Computed values

Calculations on a neutral vacancy on the scandium sublattice (V_Sc) in tetragonal InSc2N3 in I4/mmm (cell size N_atoms = 30) with DFT-r2SCAN yield an average nearest-neighbor outward relaxation at the defect site of 0.164 Å and a largest displacement of a host atom of 0.191 Å. Calculations on rhombohedral SnSi7GeC7 in R3m with DFT (LDA) yield a volume per atom of 11.9 Å³ per atom. Calculations on the (0 1 0) face of orthorhombic WTaGe2Si2 in Amm2 (4.6 Å thick film) with DFT-PBE yield a work function Φ of 4.47 eV. Calculations on a (11-20) thin film of AlCaSi (roughly 10 angstroms thick, using the ordered phase's crystallographic axes, outermost calcium atoms replaced by barium) with PBE+D4 yield an electronic density of states near the Fermi level (within about 0.2 eV) of 0.483 states/eV per atom.